Relaxed structures from a DFT study of the etch step HF(g) → F (on 1 W) + H (on 1 N) (HF splitting its H-F bond, starting over W and N) on bare tetragonal W2N(001), of the β-Mo2N type

They can include metastable forms and reference structures, such as a clean host or a free molecule. Learned potentials proposed many of the starting structures, and made any amorphous part.

A slab (FHN32W64), relaxed in r2SCAN+rVV10 with the first 48 atoms held:
98
Lattice="12.1025 0 0 0 12.1025 0 0 0 20" pbc="T T F"
W 3.026 0 6
W 9.077 0 6
W 0 3.026 6
W 6.051 3.026 6
W 3.026 6.051 6
W 9.077 6.051 6
W 0 9.077 6
W 6.051 9.077 6
N 4.538 1.513 6.143
N 10.59 1.513 6.143
N 1.513 4.538 6.143
N 7.564 4.538 6.143
N 4.538 7.564 6.143
N 10.59 7.564 6.143
N 1.513 10.59 6.143
N 7.564 10.59 6.143
W 0 0 6.286
W 6.051 0 6.286
W 3.026 3.026 6.286
W 9.077 3.026 6.286
W 0 6.051 6.286
W 6.051 6.051 6.286
W 3.026 9.077 6.286
W 9.077 9.077 6.286
W 1.513 1.513 7.96
W 7.564 1.513 7.96
W 4.538 4.538 7.96
W 10.59 4.538 7.96
W 1.513 7.564 7.96
W 7.564 7.564 7.96
W 4.538 10.59 7.96
W 10.59 10.59 7.96
N 3.026 0 8.103
N 9.077 0 8.103
N 0 3.026 8.103
N 6.051 3.026 8.103
N 3.026 6.051 8.103
N 9.077 6.051 8.103
N 0 9.077 8.103
N 6.051 9.077 8.103
W 4.538 1.513 8.246
W 10.59 1.513 8.246
W 1.513 4.538 8.246
W 7.564 4.538 8.246
W 4.538 7.564 8.246
W 10.59 7.564 8.246
W 1.513 10.59 8.246
W 7.564 10.59 8.246
N 4.533 10.601 10.047
W 0.002 -0.001 10.139
N 1.511 1.515 10.081
N 7.56 1.509 10.073
W 3.026 3.025 10.141
W 9.073 3.019 10.144
N 4.541 4.543 10.072
N 10.589 4.538 10.078
W 0.004 6.053 10.142
W 6.065 6.055 10.13
N 1.518 7.57 10.076
N 7.565 7.564 10.083
W 3.033 9.084 10.13
W 9.073 9.064 10.133
N 10.587 10.588 10.072
W 6.049 12.099 10.118
W 9.091 0.012 10.337
W 0.001 3.027 10.345
W 6.053 3.029 10.341
W 3.011 6.035 10.338
W 9.08 6.051 10.348
W 6.04 9.085 10.337
W 12.098 9.073 10.341
W 3.031 12.094 10.348
W 4.554 1.511 11.973
W 10.599 1.509 11.976
W 1.513 4.534 11.977
W 7.557 4.549 11.976
W 4.537 7.547 11.969
W 10.583 7.567 11.977
W 1.506 10.58 11.973
W 7.572 10.599 11.968
W 1.523 1.504 12.087
W 7.595 1.544 12.081
W 4.522 4.515 12.08
W 10.582 4.545 12.085
W 1.49 7.538 12.082
W 7.52 7.615 12.102
W 4.542 10.56 12.092
W 10.601 10.602 12.08
N 6.058 0.007 12.294
N 6.046 6.034 12.321
N 3.009 9.06 12.315
N 9.093 9.083 12.328
N 0.006 0.003 12.356
N 3.02 3.017 12.358
N 9.092 3.036 12.364
N 12.094 6.038 12.363
H 5.673 9.451 14.026
F 5.017 10.105 14.312

A slab (FHN32W64, net moment 0.4 μB), relaxed in r2SCAN+rVV10 with the first 48 atoms held:
98
Lattice="12.1025 0 0 0 12.1025 0 0 0 20" pbc="T T F"
W 3.026 0 6
W 9.077 0 6
W 0 3.026 6
W 6.051 3.026 6
W 3.026 6.051 6
W 9.077 6.051 6
W 0 9.077 6
W 6.051 9.077 6
N 4.538 1.513 6.143
N 10.59 1.513 6.143
N 1.513 4.538 6.143
N 7.564 4.538 6.143
N 4.538 7.564 6.143
N 10.59 7.564 6.143
N 1.513 10.59 6.143
N 7.564 10.59 6.143
W 0 0 6.286
W 6.051 0 6.286
W 3.026 3.026 6.286
W 9.077 3.026 6.286
W 0 6.051 6.286
W 6.051 6.051 6.286
W 3.026 9.077 6.286
W 9.077 9.077 6.286
W 1.513 1.513 7.96
W 7.564 1.513 7.96
W 4.538 4.538 7.96
W 10.59 4.538 7.96
W 1.513 7.564 7.96
W 7.564 7.564 7.96
W 4.538 10.59 7.96
W 10.59 10.59 7.96
N 3.026 0 8.103
N 9.077 0 8.103
N 0 3.026 8.103
N 6.051 3.026 8.103
N 3.026 6.051 8.103
N 9.077 6.051 8.103
N 0 9.077 8.103
N 6.051 9.077 8.103
W 4.538 1.513 8.246
W 10.59 1.513 8.246
W 1.513 4.538 8.246
W 7.564 4.538 8.246
W 4.538 7.564 8.246
W 10.59 7.564 8.246
W 1.513 10.59 8.246
W 7.564 10.59 8.246
W 0.005 0.001 10.136
W 6.053 0.002 10.121
N 1.516 1.512 10.077
N 7.563 1.511 10.071
W 3.023 3.023 10.134
W 9.069 3.017 10.142
N 4.541 4.54 10.073
N 10.589 4.535 10.078
W 0 6.05 10.141
W 6.053 6.055 10.137
N 1.521 7.571 10.081
N 7.564 7.566 10.077
W 3.036 9.087 10.146
W 9.076 9.073 10.132
N 4.547 10.596 10.051
N 10.594 10.59 10.073
W 9.079 0 10.34
W 0 3.027 10.345
W 6.052 3.026 10.343
W 3.023 6.048 10.34
W 9.079 6.05 10.342
W 12.1 9.072 10.341
W 3.029 12.089 10.348
W 6.039 9.078 10.35
W 4.554 1.523 11.975
W 10.6 1.51 11.976
W 1.515 4.535 11.975
W 7.561 4.547 11.976
W 4.535 7.546 11.973
W 10.589 7.566 11.975
W 1.494 10.585 11.973
W 7.576 10.604 11.974
W 1.519 1.508 12.085
W 7.585 1.528 12.086
W 4.533 4.528 12.081
W 10.59 4.541 12.084
W 1.496 7.543 12.087
W 7.565 7.565 12.084
W 4.501 10.557 12.094
W 10.575 10.586 12.081
N 3.023 3.022 12.343
N 6.048 6.046 12.346
N 9.075 9.072 12.343
N 6.045 12.093 12.318
N 12.099 12.097 12.345
N 9.086 3.033 12.351
N 12.094 6.04 12.358
N 3.001 9.05 12.352
F 4.709 10.76 14.398
H 5.379 11.423 14.365

A slab (FHN32W64), relaxed in r2SCAN+rVV10 with the first 48 atoms held:
98
Lattice="12.1025 0 0 0 12.1025 0 0 0 20" pbc="T T F"
W 3.026 0 6
W 9.077 0 6
W 0 3.026 6
W 6.051 3.026 6
W 3.026 6.051 6
W 9.077 6.051 6
W 0 9.077 6
W 6.051 9.077 6
N 4.538 1.513 6.143
N 10.59 1.513 6.143
N 1.513 4.538 6.143
N 7.564 4.538 6.143
N 4.538 7.564 6.143
N 10.59 7.564 6.143
N 1.513 10.59 6.143
N 7.564 10.59 6.143
W 0 0 6.286
W 6.051 0 6.286
W 3.026 3.026 6.286
W 9.077 3.026 6.286
W 0 6.051 6.286
W 6.051 6.051 6.286
W 3.026 9.077 6.286
W 9.077 9.077 6.286
W 1.513 1.513 7.96
W 7.564 1.513 7.96
W 4.538 4.538 7.96
W 10.59 4.538 7.96
W 1.513 7.564 7.96
W 7.564 7.564 7.96
W 4.538 10.59 7.96
W 10.59 10.59 7.96
N 3.026 0 8.103
N 9.077 0 8.103
N 0 3.026 8.103
N 6.051 3.026 8.103
N 3.026 6.051 8.103
N 9.077 6.051 8.103
N 0 9.077 8.103
N 6.051 9.077 8.103
W 4.538 1.513 8.246
W 10.59 1.513 8.246
W 1.513 4.538 8.246
W 7.564 4.538 8.246
W 4.538 7.564 8.246
W 10.59 7.564 8.246
W 1.513 10.59 8.246
W 7.564 10.59 8.246
N 1.517 1.512 10.074
N 7.556 1.514 10.075
W 3.025 3.026 10.147
W 9.074 3.028 10.136
N 4.539 4.534 10.074
N 10.588 4.538 10.075
W -0.001 6.053 10.134
W 6.053 6.051 10.136
N 1.514 7.566 10.075
N 7.565 7.563 10.075
W 3.023 9.081 10.136
W 9.079 9.075 10.134
N 4.538 10.599 10.075
N 10.59 10.59 10.074
W 0 12.101 10.136
W 6.042 0.009 10.16
W 9.077 0 10.34
W 0.001 3.028 10.339
W 6.059 3.032 10.348
W 3.022 6.049 10.34
W 9.077 6.051 10.345
W -0.001 9.077 10.344
W 6.051 9.075 10.339
W 3.018 12.094 10.348
W 4.53 1.521 11.974
W 10.591 1.513 11.975
W 1.509 4.54 11.977
W 7.563 4.539 11.976
W 4.54 7.564 11.975
W 10.591 7.566 11.978
W 1.511 10.591 11.977
W 7.569 10.583 11.981
W 1.486 1.518 12.079
W 7.611 1.508 12.083
W 10.589 4.538 12.083
W 4.531 4.564 12.08
W 1.514 7.562 12.083
W 7.558 7.565 12.084
W 4.542 10.543 12.083
W 10.586 10.595 12.083
N 3.014 3.036 12.348
N 12.1 6.053 12.345
N 9.079 9.073 12.343
N 9.084 3.034 12.354
N 6.053 6.054 12.352
N 3.016 9.068 12.352
N 6.058 12.095 12.369
N 12.097 12.1 12.352
H 5.368 0.683 14.203
F 4.705 1.353 14.3
